Simulation summary

Eu3AsBr3 [Pm-3m] was studied in r²SCAN+rVV10, where its calculated band gap equals 0.0 eV.